First-principles data

MoN (molybdenum mononitride) [Pnma], interstitial zinc diffusion, setting with b shortest and a longest / optB86b-vdW on r2SCAN geometries (remark: not checked against measurements; the perfect host can distort, which makes this less sure) / migration barrier Em (∥ [010]) 1.79 eV / migration energy in the (100) plane 1.86 eV / migration barrier in all three dimensions 2.78 eV / highest saddle-point energy along the Zn diffusion path relative to bulk Zn 9.01 eV
C2/m β-Ga2O3 as a free-standing (-201) film of 4 cation layers, Miller indices referred to a 12.2 × 3.0 × 5.8 Å cell, clean surface / PBEsol on r2SCAN+rVV10 geometries (remark: not checked against measurements) / surface energy per unit area (mean of both faces) 0.93 J/m2
zinc-blende ZnS [F-43m], silver replacing zinc, lowest formation energy configuration for each q / DFT-r2SCAN (remark: not checked against measurements) / relaxation volume in charge state -1 with the Fermi level at the valence band maximum 6.6 Å3 / V_rel (q = -1, EF = CBM) -2.8 Å3 / linear strain dependence of the formation energy under in-plane biaxial tension on (001), defect charge -1, Fermi level pinned at the valence band edge -26 meV/% / dE^f/dε under [110] uniaxial tension, charge state -1, EF = EV -13 meV/%
2H-tungsten diselenide, phosphorus replacing selenium, 2H polytype, lattice parameters from experiment, C3v defect in the -1 charge state / DFT-r2SCAN / ⟨d(P–W)⟩ over 3 W neighbors of the defect P 2.434 Å / net spin magnetic moment 0 Bohr magnetons
monoclinic hafnia [P2_1/c], tungsten-silicon pair (W_{Hf}–Si_{Hf}), charge -2, spin 1, about C1 symmetry, nucleus: O with 1 Si at 1.67 Å, 1 Hf at 2.15 Å and 1 W at 2.15 Å, 2.15 Å from the atom with the most spin / DFT-HSE06 (remark: may be spin-contaminated) / ¹⁷O A_iso 27.6 MHz / ¹⁷O anisotropic hfi parameter (A∥ − a)/2 5.61 MHz / e²qQ/h for ¹⁷O -3.64 MHz / electric field gradient asymmetry parameter 0.86 / atomic spin population (Voronoi partitioning) 0.022 electrons / local s-channel spin population (PAW-sphere projection) -0.007 electrons
reaction CCHCHCHC* → CHCHCHC* + C* on Ru/Si-terminated CsCl-type RuSi(110) precovered with 14.4 Si per nm², supercell area of 0.97 nm² / optB88-vdW//rev-vdW-DF2 (remark: the same calculation in rev-vdW-DF2 missed its lab check on clean surfaces' barriers; the surface itself rearranges; the barrier may be too high, as the path starts above the reactants' lowest state; the layer rearranges into a higher form than its reference, and a lower one may exist) / forward activation barrier from the adsorbed reactant 1.66 eV / reverse activation energy relative to the separately adsorbed products 1.17 eV
gaseous AlMe2(hmds), name: (bis(trimethylsilyl)amido)dimethylaluminium / ωB97X-D3(BJ) / center–ligand internuclear distance R(Al–C) 1.952 Å / Al–N distance 1.803 Å / C–Al–C interatomic angle 121 deg / θ(C–Al–N) 120 deg
theta-aluminum oxide, vacancy-nitrogen pair (V_{Al}–N_{O}), charge -3, spin 1/2, on the Al site with 4 O at a mean 1.77 Å and the O site with 3 Al at a mean 1.83 Å, about Cs symmetry, nucleus: Al with 4 O at 1.75 to 1.78 Å, 4.25 Å from the atom with the most spin / PBEsol on HSE06 geometries (remark: the isotropic part lacks core polarization) / ²⁷Al isotropic hyperfine coupling constant 7.55 MHz / ²⁷Al dipolar hyperfine coupling b (A∥ = a_iso + 2b) 0.83 MHz
Ga-Zn-O in the amorphous phase (Ga:Zn at. ratio 1:2), O atom (bonded to 1 Ga and 3 Zn; 2.84 Å from the defect) at an O vacancy holding one H (charge -1; as H on metal; the missing O was bonded to 1 Ga and 3 Zn; nearest metals Zn at 1.8 Å, Zn at 1.9 Å, Zn at 1.9 Å, Ga at 2.3 Å and Zn at 3.2 Å) / DFT-r2SCAN (remark: not checked against measurements; a learned potential made the glass; metals trap two of the electrons, and in HSE06 such forms are almost never as stable as charge +1; without the cell's charged background, about 0.2 eV higher per unit of positive charge; with the core hole its sign may differ) / initial-state O 1s core-level shift (CLS) from the mean O binding energy in the defect-free film -0.09 eV / O 1s BE shift (initial state only, same atom, defective minus pristine) -0.10 eV
gaseous Ca(O2CH)2, name: bis(formato)calcium / binary-encounter-Bethe (BEB) theory on Hartree-Fock orbitals with an ωB97M-V threshold (remark: not checked against measurements) / electron-impact TICS at 12 eV 0.0666 Å² / electron-impact TICS at 15 eV 0.836 Å²
amorphous indium gallium zinc oxide with an atomic ratio of In:Ga:Zn = 5:1:3, In atom (bonded to 6 O; 3.49 Å from the defect) at an O vacancy (charge 0; the missing O was bonded to 1 In, 1 Ga and 1 Zn; nearest metals Ga at 1.4 Å, Zn at 1.6 Å, In at 2.1 Å, Zn at 3.3 Å and Zn at 3.4 Å) / DFT-r2SCAN (remark: such values missed their lab check, which had only other elements; a learned potential made the glass) / C_Q (e²qQ/h) of ¹¹⁵In 122 MHz / quadrupolar asymmetry parameter ηQ 0.32
cyclo[CCCH2CH2CH(O)CCH2CH] surface species on iridium (100) / rev-vdW-DF2 / adsorbate net charge from Bader charge analysis -0.93 e / change in work function due to adsorption of one adsorbate per 1.19 nm² -1.09 eV / highest harmonic vibrational frequency of the adsorbate 3039 cm⁻¹
unmodified GaN (10-10) surface, ordered monolayer of the carboxylic acid C9H18O2 (R-COOH → RCOO* + H*, R = octyl, H* on a surface anion), Γ = 2.43 molecules nm⁻², 2/cell / rev-vdW-DF2 (remark: not checked against measurements) / ΔE_rxn per molecule (vs uncoated surface + gas, negative if favourable) -3.94 eV / reaction energy per unit area relative to the uncoated surface and gas-phase molecules (negative = favorable) -9.6 eV/nm²
the reaction Al(N(CH3)2)(CH3O)* → Al(CH3O)* + N(CH3)2* on Al-terminated D023-ZrAl3(110) / harmonic transition-state theory on RPBE//rev-vdW-DF2 / log10(k1/s⁻¹), forward step, T = 200 °C 4.8 / log10(k1/s⁻¹), forward step, T = 300 °C 6.3 / log10(k1/s⁻¹), forward step, T = 400 °C 7.4 / log10 of the reverse rate coefficient in s⁻¹ per surface site at 300 °C, for unit coverages of the reacting species 7.0
In-Ga-O in the amorphous phase (In:Ga at. ratio 2:1), O atom (of a hydroxyl; neighbours In at 2.09 Å (which has 5 O), In at 2.14 Å (6 O), In at 2.55 Å (6 O); H at 0.992 Å; 0.99 Å from the defect) at interstitial H (charge +1; as a hydroxyl; nearest metals In at 2.5 Å, In at 2.5 Å, In at 2.8 Å, In at 3.0 Å and In at 3.1 Å), convolved with a 1 eV broadening function, energies calibrated on the observed peak of ZnO / LAK with a full core hole on r2SCAN geometries (remark: such values missed their lab check; a learned potential made the glass) / rising-edge energy at 0.25 Mb in the O K-edge absorption spectrum 533.48 eV / O K-edge XAS centroid (528–548 eV) 539.33 eV / E_peak (O K-edge XAS, peak 1 of 3) 535.0 eV / O K-edge absorption peak energy (2nd of 3 peaks) 537.5 eV / O K-edge XAS peak energy E_peak (3rd of 3) 540.0 eV
interstitial H near the SiO2/Si0.5Ge0.5(001) interface, with the Si0.5Ge0.5 strained to Si, 1.1 Å into the amorphous SiO2 from interface 2, bonded to 1 O at charge +1, bonded to 1 Si at charge -1, Fermi level at the VBM of Si0.5Ge0.5, against H2 molecules / DFT-r2SCAN (remark: one site in one model; its rebonding leaves an atom further out short of a bond; not checked against measurements) / formation energy of the 0 charge state 1.00 eV
Bi/Na-substituted BaZrO3 in the perovskite structure (1 Ba-site Bi and 1 Ba-site Na per 8 f.u.), lowest-energy ordering sampled, stress-free Pm structure / DFT-PBEsol (remark: not checked against measurements) / computed VBM–CBM gap 3.31 eV
Ga-Zn-O in the amorphous phase (Ga:Zn at. ratio 2:1), Ga atom (bonded to 4 O; 2.81 Å from the defect) at an O vacancy holding two H (charge 0; as two H on metals; the missing O was bonded to 2 Ga and 1 Zn; nearest metals Ga at 1.7 Å, Zn at 1.8 Å, Ga at 2.1 Å, Ga at 3.0 Å and Ga at 3.3 Å) / HSE06 on r2SCAN geometries (remark: such values missed their lab check; a learned potential made the glass; the sign means little, as η is near 1) / quadrupole interaction constant C_Q of the ⁷¹Ga nucleus 15.6 MHz
amorphous indium gallium zinc oxide with an atomic ratio of In:Ga:Zn = 1:3:2, O atom (bonded to 2 Ga and 1 Zn; 2.73 Å from the defect) at an O vacancy with one H 2.5 Å away (charge -1; as H on metal; the missing O was bonded to 2 In, 1 Ga and 1 Zn; the metals nearest to the vacant site are In at 1.8 Å, In at 1.9 Å, Ga at 2.3 Å, Zn at 2.5 Å and Zn at 3.7 Å) / DFT-r2SCAN (remark: not checked against measurements; a learned potential made the glass; metals trap two of the electrons, and in HSE06 such forms are almost never as stable as charge +1; without the cell's charged background, about 0.2 eV higher per unit of positive charge; with the core hole its sign may differ) / initial-state O 1s core-level shift (CLS) from the mean O binding energy in the defect-free film -0.09 eV / O 1s BE shift (initial state only, same atom, defective minus pristine) 0.23 eV
Hf (hafnium) [P6_3/mmc], vacancy-mediated iron diffusion, substituting for Hf, as a complex with a vacant Hf site / PBEsol on r2SCAN geometries (remark: not checked against measurements) / migration energy in the (001) plane 0.69 eV / upper bound on the migration barrier for three-dimensional diffusion 0.69 eV / E_saddle,max (solute hops) − E_min (solute–vacancy pair) 0.71 eV / binding energy of the solute–vacancy pair (positive values mean binding) 0.04 eV
interstitial Co in amorphous ZrO2, charge q = +1, average of all cells / HSE06 on r2SCAN geometries (remark: not checked against measurements; a learned potential made the glass) / effective migration barrier over 10 Å, measured from the lowest site 2.08 eV
reaction Cu(hfac)2* → Cu(CF3C(O)CC(CF3)O)(hfac)* + H* on Al/Cu-terminated θ-CuAl2(101), hfac: hexafluoroacetylacetonate / RPBE//rev-vdW-DF2 (remark: the surface itself rearranges; the barrier may be far too high, as the path may not begin at the reactant's lowest pose; it probably has a faster way to split) / ETS − E(gas-phase reactant) 0.03 eV
TiSi2 (titanium disilicide) [Cmcm], freestanding 4.28 nm thick membrane with (010) surface orientation, made, [100] transport at 300 K, 31 atomic layers, two Si-terminated surfaces with an as-cut outer Si–Ti interlayer distance of 1.99 Å / PBEsol on rescaled r2SCAN geometries (remark: not checked against measurements) / conductance per unit width in the ballistic limit 21.1 G₀/nm / conductance per unit cross-section in the ballistic limit 0.384 ×10¹⁵ S/m² / ballistic conductance per area normalized to the bulk value 1.02 / conductivity relative to bulk at the same constant relaxation time 0.931
slab model of the orthorhombic Pca21 HfO2 (100) surface (free-standing, 6 cation layers), Ba-doped in the outermost cation plane, 1 Hf replaced and 1 O removed per 1×2 cell of 51 Å², no adsorbates, polar axis c / r2SCAN on r2SCAN+rVV10 geometries (remark: not checked against measurements; the doped film is only metastable) / dopant solution energy per Ba atom, rock-salt BaO consumed and monoclinic HfO2 released -1.260 eV per Ba / doping-induced change in the vacuum level difference (dopant-side surface minus opposite surface) -1.96 eV
diffusion of the interstitial C along the coincidence interface of Al-terminated θ-CuAl2(001) with O-terminated α-quartz SiO2(0001), 3:5 surface unit cells, twist angle 15°, in-plane strain in SiO2 of 3.5% and -0.4% / RPBE (remark: the same calculation in r2SCAN missed its lab check; an idealized interface; some host atoms leave their sites in the lowest form) / segregation energy referenced to the identical defect in bulk CuAl2 (negative values favor segregation) -1.07 eV
interstitial Sb in amorphous Ti47N33O20, starting positions at the largest voids, after relaxation, mean over sites / DFT-r2SCAN (remark: not checked against measurements; a learned potential made the glass; the glass settled further at some sites) / solution energy relative to bulk Sb 0.56 eV
In-Zn-O in the amorphous phase (In:Zn at. ratio 1:2), O atom (bonded to 2 In and 2 Zn at 1.97 to 2.19 Å), defect-free, melt-quenched sample 3 / DFT-r2SCAN (remark: such values missed their lab check; a learned potential made the glass) / ¹⁷O quadrupole coupling constant (C_Q) 3.32 MHz / quadrupolar asymmetry parameter ηQ 0.75
Ge–Ge bond scission by OH⁻ in water for the germanium model cluster GeH2(GeH3)–GeH3, with 6 extra water molecules treated explicitly, 1 mol L⁻¹ etchant, direct pathway involving no adduct / ωB97M-V/C-PCM//B3LYP-D4 (remark: this method missed its lab check) / Gibbs free energy of association of the separated reactants into the reactant complex at 25 °C 40.3 kJ mol⁻¹ / G(intermediate) − G(separated reactants) at 25 °C (bond broken, new group on the center) 80.7 kJ mol⁻¹ / TS2 free energy referenced to the free reactants (H-transfer step, T = 25 °C) 109.5 kJ mol⁻¹ / Gibbs free energy of the product complex relative to the separated reactants at 25 °C 40.5 kJ mol⁻¹
α-cristobalite SiO2(101) with 4.9 OCH3 per nm², recoil ejection of SiO(CH3) from the surface, kick along the outward normal to the group SiO(CH3) as a whole, which has 3 Si-O bonds to the surface and whose Si lies 3.33 Å below the highest atom, 1.63 nm² cell at 0 K / PBEsol on r2SCAN geometries (remark: not checked against measurements) / neutral SiO(CH3) removal energy at frozen geometry 15.99 eV
Ce-doped MgZnO2 (Pmc2₁), 6.25% Ce_Mg, 1.3×10²¹ cm⁻³, long-range-ordered alloy, regularly spaced neutral dopants, constrained to the pristine r2SCAN cell / DFT-r2SCAN (remark: not checked against measurements; dopant states pin the Fermi level, so the carrier count is an estimate) / spin-orbit correction to the Fermi energy measured from the conduction band minimum of the undoped host with rigid bands at the same electron density 0.000 eV
ruthenium(0001) carrying a quarter monolayer of oxygen in hcp hollows, (2×2), band of the skeletal bend at CH bonded to two C and Pt (mixed with the skeletal bend at C bonded to three C and Pt; the lower in wavenumber of 2 such; one mode per cell) at the reacting site after the step Pt(MeCp)Me3 → Pt(MeCp)Me2* + Me*, 1.0 nm² surface cell / DFT-PBEsol (remark: such values missed their lab check in r2SCAN+rVV10; the product may have lower forms) / vibrational frequency in the harmonic approximation 299 cm⁻¹
layer of P adatoms on the (100) surface of Rh, supercell area of 1.16 nm² / optB88-vdW//rev-vdW-DF2 / average formation energy per adsorbate at a coverage of 0.9 nm⁻², relative to gas-phase PH3 and H2 -2.86 eV / average formation energy per adsorbate at a coverage of 2.6 nm⁻², relative to gas-phase PH3 and H2 -2.85 eV / average formation energy per adsorbate at a coverage of 5.2 nm⁻², relative to gas-phase PH3 and H2 -2.77 eV / average formation energy per adsorbate at a coverage of 6.0 nm⁻², relative to gas-phase PH3 and H2 -2.74 eV / average formation energy per adsorbate at a coverage of 7.7 nm⁻², relative to gas-phase PH3 and H2 -2.47 eV / average formation energy per adsorbate at a coverage of 8.6 nm⁻², relative to gas-phase PH3 and H2 -2.26 eV